TaSnSe2(11-20) surface (P6_3/mmc, hexagonal) (t_film = 8.5 Å) was studied in r2SCAN meta-GGA, where its vacuum work function equals 4.32 eV.
TaNb5Al7 (R3m, rhombohedral) was studied in DFT (PBEsol), where its ΔHf equals -0.30 eV per atom.
Within DFT-LDA, CsVSe2(0 0 1) surface (C2/c, monoclinic) (t_film = 10.6 Å) (remark: doubtful: it includes the strain energy of another functional's geometry) is found to have a surface energy per unit area of 0.63 J/m^2.
Within DFT (PBEsol), a neutral Mg vacancy (next to 2 Al, 8 Mg and 2 Zn) in Mg6ZnAl (C2/m) (32-atom cell, from the pure elements) (remark: doubtful) is found to have a defect formation enthalpy ΔHf of 0.79 eV.